Calculated properties

PBEsol gives W4Co [I4/m] a density of states within about 0.4 eV of the Fermi energy of 0.938 states/eV per atom, a spin polarization around the Fermi energy of -15.18 % and a largest local spin magnetic moment μ_spin of 1.251 Bohr magnetons.
r2SCAN+SOC predicts that PbBa4P [P4/mmm, #123] has a calculated bandgap of 0.00 eV.
r²SCAN gives PtNiMo2 [Pmm2, #25] (superlattice period 3 + 3) a density of states within about 0.4 eV of the Fermi energy of 0.710 states/eV per atom.
PBEsol predicts that Cu2PdAuSn2 [P4/nmm] (2 + 2 superlattice) has a ΔEf of -0.20 eV/atom.
PET-MAD-S 1.6 (machine-learned potential) predicts that Cu2AgBr4 [P-42m, #111] has a ΔEf of -0.52 eV/atom.
PET-OMat-S (machine-learned potential) predicts that PdPtZr3Hf3 [R-3, #148] (superlattice period 2 + 2) has a shear modulus (VRH average) of 28.94 GPa, a Hill-averaged Young's modulus of 80.19 GPa, a νH of 0.386, a longitudinal acoustic velocity (polycrystalline average) of 3.690 km s⁻¹, a shear sound speed (polycrystalline) of 1.592 km s⁻¹ and a θD from elastic constants of 196.7 K.
TASK predicts that In2Ga2PAs3 [Pmm2, #25] has an effective mass of electrons of 0.07 m0.
MACE-MPA-0 (machine-learned potential) predicts that SnPb2MgSe2S2 [Cm, #8] (superlattice period 1 + 1) has an atomic volume of 25.8 A^3/atom.
PBEsol predicts that Al4ScLa [Pmma, #51] (superlattice period 2 + 2) has a density of states within about 0.4 eV of the Fermi energy of 0.567 states/eV per atom.
HSE06 predicts that CuBS2 [I-42d, #122] has an optical absorption threshold at 10 per micron of 4.199 eV, a R(589 nm) of 20.43 %, a n(589 nm) of 2.650, a k (589 nm) of 0.000, a n(193 nm) of 2.574 and a k (193 nm) of 1.843.
r2SCAN-L predicts that wurtzite gallium(III) arsenide [P63mc, #186] has a directionally averaged hole effective mass (harmonic mean) of 0.125 m0. Experiment gives GaAs (F-43m) a hole mass of 0.45 m_e (300 K).
SCAN gives C54 titanium digermanide [Fddd, #70] a density of states within about 0.4 eV of the Fermi energy of 0.358 states/eV per atom.
HSE06 gives Sr2Cu2AlGaN2 [P21/m] (2 + 2 superlattice) a calculated bandgap of 0.00 eV.
HSE06 predicts that CaTiSb2 [R-3m] (remark: doubtful: it includes the strain energy of another functional's geometry) has a ΔEf of -0.76 eV/atom.
HSE06 predicts that CoMoTi2 [P4/mmm, #123] has a density of states within about 0.4 eV of the Fermi energy of 0.630 states/eV per atom, a spin polarization around the Fermi energy of -1.40 % and a largest local spin magnetic moment μ_spin of 1.538 Bohr magnetons.
r²SCAN gives V4PdIn [Cmmm] a density of states within about 0.4 eV of the Fermi energy of 0.862 states/eV per atom.
PET-OMat-S (machine-learned potential) gives WCrZn2N4 [P3m1, #156] (superlattice period 2 + 2) an atomic volume of 10.1 A^3/atom.
HSE06 gives Ga6CdLiCa2 [P-4m2, #115] (superlattice period 1 + 1) a calculated bandgap of 0.00 eV.
PBEsol gives Al2MoCrV2Nb2 [Pmn21, #31] (superlattice period 2 + 2) an atomic volume of 14.7 A^3/atom.
SevenNet-0 (machine-learned potential) gives GaYSiGe [P4/mmm, #123] (superlattice period 1 + 1) a c44 of 21.27 GPa, a νH of 0.389, a longitudinal acoustic velocity (polycrystalline average) of 3.772 km s⁻¹, a shear sound speed (polycrystalline) of 1.609 km s⁻¹ and a θD from elastic constants of 200.5 K.
LDA predicts that a sheet of GaTeSiAs (remark: doubtful) has an ionization potential of 5.37 eV.
LDA gives SnIr3 [Pm-3m, #221] a density of states within about 0.4 eV of the Fermi energy of 1.041 states/eV per atom.
r²SCAN predicts that AgCuNb10 [Cmmm, #65] (superlattice period 2 + 2) has a ΔEf of 0.10 eV/atom.
PBEsol predicts that AlCo4Mn2Ge [P4/mmm, #123] (superlattice period 1 + 1) has a calculated bandgap of 0.00 eV.
revTPSS predicts that SnWO4 (stannous tungstate) [I41md, #109] has a density of states within about 0.4 eV of the Fermi energy of 0.511 states/eV per atom.
CHGNet 0.3.0 (machine-learned potential) predicts that Ti2C [I41/amd] has an atomic volume of 13.3 A^3/atom.
PBEsol gives CaMgCu2 [P4/mmm] a density of states within about 0.4 eV of the Fermi energy of 0.435 states/eV per atom.
HSE06 gives BiSnTe3 [P21/m, #11] a calculated bandgap of 0.00 eV.
optB86b-vdW gives RuTa3 [Cmcm, #63] a density of states within about 0.4 eV of the Fermi energy of 0.589 states/eV per atom.
PBEsol predicts that V5Ta [P-3m1, #164] has a calculated bandgap of 0.00 eV.
PBEsol+DMFT gives SnZnCo [Amm2, #38] a largest long-lived d-shell local moment in the paramagnetic state of 0.156 Bohr magnetons, a max. d-shell μ_inst of 1.342 Bohr magnetons and a quasiparticle mass renormalisation of 1.327.
r²SCAN gives Zr2PdPtCu2In2 [P-4m2] (1 + 1 superlattice) a ΔEf of -0.57 eV/atom.